First-principles data

PBE0-D3(BJ) gives the gas-phase reaction BCl3 → BCl2 + Cl a d_reactant(B-Cl), leaving ligand of 1.737 Å, an overall Wiberg-Mayer bond order between the leaving ligand and the rest of the complex of 1.21, a relaxed force constant of the bond that breaks of 364 N/m, a Bader fragment charge of the leaving ligand before dissociation of -0.69 e and an unrelaxed electronic dissociation energy of 499 kJ/mol.

PBE0-D3(BJ) predicts that the gas-phase reaction BCl(NH2)2 → B(NH2)2 + Cl has a d_reactant(B-Cl), leaving ligand of 1.789 Å, an overall Wiberg-Mayer bond order between the leaving ligand and the rest of the complex of 1.05, a relaxed force constant of the bond that breaks of 306 N/m, a Bader fragment charge of the leaving ligand before dissociation of -0.74 e and an unrelaxed electronic dissociation energy of 520 kJ/mol.

PBE0-D3(BJ) gives the gas-phase reaction BCpCl2 → BCpCl + Cl a d_reactant(B-Cl), leaving ligand of 1.754 Å, an overall Wiberg-Mayer bond order between the leaving ligand and the rest of the complex of 1.19, a relaxed force constant of the bond that breaks of 331 N/m, a Bader fragment charge of the leaving ligand before dissociation of -0.71 e and an unrelaxed electronic dissociation energy of 510 kJ/mol.

PBE0-D3(BJ) predicts that the gas-phase reaction B(CF3)Cl2 → B(CF3)Cl + Cl has a d_reactant(B-Cl), leaving ligand of 1.723 Å, an overall Wiberg-Mayer bond order between the leaving ligand and the rest of the complex of 1.29, a relaxed force constant of the bond that breaks of 389 N/m, a Bader fragment charge of the leaving ligand before dissociation of -0.68 e and an unrelaxed electronic dissociation energy of 514 kJ/mol.

PBE0-D3(BJ) gives the gas-phase reaction BCl2(OMe) → BCl(OMe) + Cl a d_reactant(B-Cl), leaving ligand of 1.762 Å, an overall Wiberg-Mayer bond order between the leaving ligand and the rest of the complex of 1.13, a relaxed force constant of the bond that breaks of 328 N/m, a Bader fragment charge of the leaving ligand before dissociation of -0.71 e and an unrelaxed electronic dissociation energy of 506 kJ/mol.